Calculated properties

In2O3 in the amorphous state, O atom (neighbours In at 2.15 Å (which has 6 O), In at 2.15 Å (5 O), In at 2.22 Å (6 O), In at 2.60 Å (5 O)), melt-quench model no. 1, without defects, 1 eV smearing, energy calibration from the experimental ZnO peak position by r2SCAN with half a core hole (remark: not checked against measurements; a learned potential made the glass) -> peak absorption cross section at the oxygen K edge (1st peak out of 3) 1.02 Mb, O K-edge XAS intensity at the top of peak 2 of 3 (as a cross section) 0.98 Mb, oxygen K-edge X-ray absorption cross section at peak 3 of 3 0.94 Mb
Ge-H scission by F⁻(aq) (SiGe model cluster: Ge(SiH3)2F-H), associative pathway, 3 additional explicit waters, etchant concentration 1 mol/L by LC-ωPBE-D3(BJ)/SMD//B3LYP-D4 (remark: this method missed its lab check) -> complexation free energy at 25 °C (reactant complex minus separated reactants) 30.1 kJ/mol, relative Gibbs free energy of TS1 (Ge-O bond forming and 2 H transfers, 25 °C, separated reactants set to zero) 65.3 kJ/mol, ΔG(separated reactants → intermediate adduct) at 25 °C 39.0 kJ/mol, Gibbs energy of the second transition state relative to the separated reactants (Ge-F forms, Ge-H breaks and 2 H transfers, 25 °C) 155.9 kJ/mol, relative Gibbs energy of the post-reaction complex (25 °C, separated reactants as zero) 12.9 kJ/mol
gas-phase reaction Cu(OiPr) → Cu(OH) + propene by transition-state theory on ωB97M-V (remark: not checked against measurements) -> log10[k∞(200 °C)/s⁻¹] -12.3, log10[k∞(300 °C)/s⁻¹] -7.7, log10[k∞(400 °C)/s⁻¹] -4.4
amorphous SiO2 surface with 4.1 OH nm⁻², etch step (*O)2SiF2 + HF(g) + HF(g) → (*O)SiF3 + *OH + HF(g) (HF breaking the Si-O back bond, with a second HF as the proton's relay; once the site has reacted with 1 HF), Si site with initial d(Si–F) = 1.57, 1.57 Å and d(Si–O) = 1.61, 1.61 Å, 1.45 nm² supercell by r2SCAN+rVV10 (remark: one patch of a glass that a learned potential made; one site of one small amorphous model; the surface is metastable, as it has a lower form) -> ZPE(TS) − ZPE(adsorbed state) -0.09 eV, zero-point contribution to the energy of the transition state above the separated reactants 0.07 eV, ΔZPE for co-adsorbing both reactant molecules prior to reaction 0.16 eV, zero-point energy correction to the reaction energy, from separated reactants to separated products 0.08 eV
the first transition state in the aqueous oxidation of the Si-Si bond of Si(SiH3)(NH2)(OH)-SiH3 (a cluster model of silicon with nitrogen) by peracetic acid, 3 further explicit waters, etchant at 1 mol/L, multistep oxidation; at this point: Si-O forms by ωB97M-V/SMD//B3LYP-D4 -> Wiberg bond order between the central Si and the leaving Si 0.93, IAO atomic charge at the Si centre 1.01 e, IAO charge on the leaving Si 0.34 e, Si-O WBO (bond being formed) 0.17
Sr and Si co-doped wurtzite AlN (12.5% and 12.5% of cation sites, respectively), zero stress, one Al36Sr6Si6N48 special quasirandom structure (SQS) by DFT-PBEsol -> κ_⊥ (static, perpendicular to c, fixed strain) 10.04, static k value along c at fixed strain 11.01
low-density amorphous structure of InGaZnO4 at 5.24 grams per cubic centimetre, O atom (bonded to 1 In and 2 Ga; 2.43 Å from the defect) at an O vacancy holding one H (charge -1; as H on metal; the missing O was bonded to 2 In, 1 Ga and 1 Zn; nearest metals Zn at 1.8 Å, Ga at 1.9 Å, In at 2.0 Å, In at 2.6 Å and In at 3.8 Å) by HSE06 on r2SCAN geometries (remark: such values missed their lab check; a learned potential made the glass; it may ionize in a larger cell; metals trap two of the electrons, and in HSE06 such forms are almost never as stable as charge +1) -> C_Q(¹⁷O) 4.60 MHz
amorphous In-Ga-Zn oxide (In:Ga:Zn = 2:1:2), interstitial H (charge 0; as H on metal; nearest metals Zn at 1.7 Å, Zn at 1.8 Å, In at 2.9 Å, In at 3.3 Å and In at 3.5 Å) by LAK on r2SCAN geometries (remark: not checked against measurements; a learned potential made the glass; the structure isn't a minimum in HSE06; this form is never the stable one in HSE06) -> rms width of the whole ESR spectrum from In, Ga and H hyperfine coupling 16.6 mT, root-mean-square width of the entire electron spin resonance spectrum arising from indium, gallium and hydrogen hyperfine interactions (neglecting the nucleus that broadens it most) 10.1 mT, PR_spin (fraction of cell, ≈160 atoms) 0.054
combined attack by HF(aq) and H3O⁺(aq) on the SiON model cluster Si(OSiH3)2(NH2)-OSiH3 with rupture of the Si–O bond, reactants plus 3 explicit H2O, preformed etchant complex conc. 1 M, associative mechanism by ωB97M-V/C-PCM//B3LYP-D4 (remark: this method missed its lab check) -> complexation free energy at 25 °C (reactant complex minus separated reactants) -13.1 kJ/mol, relative Gibbs free energy of TS1 (Si-F bond forming and 2 H transfers, 25 °C, separated reactants set to zero) -0.6 kJ/mol, ΔG for forming the first intermediate, an adduct, from the separate reactants at 25 °C -35.8 kJ/mol, Gibbs free energy of TS2 (Si–O bond formation) relative to the separated reactants at 25 °C -0.8 kJ/mol, G_rel of intermediate 2 (adduct, 25 °C, reference: reactants at infinite separation) -12.5 kJ/mol, Gibbs energy of the third reaction intermediate (adduct) minus the summed Gibbs energies of the individual reactants at 25 °C -31.2 kJ/mol
180° domain wall on (010) in polar orthorhombic (Pca21) Hf0.929Y0.036Nb0.036O2, opposite tetragonal pattern on the two sides, polar layers in registry, local Pbca structure, one random alloy configuration, 168-site supercell by r2SCAN+rVV10 -> mean Hf bond length in the bulk-like region of a domain 2.145 Å, mean Y bond length in the bulk-like region of a domain 2.272 Å, mean Nb bond length in the bulk-like region of a domain 2.072 Å, mean bond length of Hf at the wall 2.142 Å
an isolated pair of neutral Na and Ca atoms, lowest electronic state found by scalar-relativistic r2SCAN -> energy of the HOMO with the atoms 0.125 Å apart -3.15 eV, energy of the HOMO with the atoms 0.15 Å apart -2.94 eV, energy of the HOMO with the atoms 0.2 Å apart -2.33 eV, energy of the HOMO with the atoms 0.25 Å apart -3.58 eV, energy of the HOMO with the atoms 0.3 Å apart -4.47 eV, energy of the HOMO with the atoms 0.35 Å apart -5.11 eV
the aqueous cleavage of the Si-Cl bond of SiH(SiH3)2-Cl (a cluster model of silicon after a halogen's etch) by acid hydrolysis with H3O⁺, 3 further explicit waters, etchant at 1 mol/L, direct path with no adduct by DLPNO-CCSD(T)/CBS//B3LYP-D4 plus ωB97M-V/SMD solvation (remark: this method missed its lab check; the change with temperature is unreliable; probably too high, as the hydronium must stay beside the bond) -> lg(k/s⁻¹) per bond from Eyring theory at 80 °C and c(etchant) = 1 mol/L -5.5, lg(k/s⁻¹) per bond from Eyring theory at 160 °C and c(etchant) = 1 mol/L -4.0